Calculated properties

Formula & System & Method & Remark & Gain in potential energy (at 139.06 fs) [eV] & Gain in potential energy (at 168.37 fs) [eV] & Gain in potential energy (at 198.37 fs) [eV] & Gain in potential energy (at 225.37 fs) [eV] & Gain in potential energy (at 258.37 fs) [eV] & Gain in potential energy (at 292.86 fs) [eV] \\
\hline
fluorinated ($\bar{1}$11) surface of monoclinic HfO$_2$ with 18.3 fluorine atoms per square nanometer & recoil ejection of HfF from the surface, simulated at 0 K in a 1.31 nm² cell, one trajectory: HfF (4 Hf-O and 4 Hf-F bonds to the surface, Hf 2.02 Å below the highest atom) kicked as a whole along the outward normal with 12.42 eV & r2SCAN molecular dynamics & may be off, as the trajectory didn't conserve energy well & 6.98 & 7.30 & 7.32 & 7.51 & 7.20 & 7.70 \\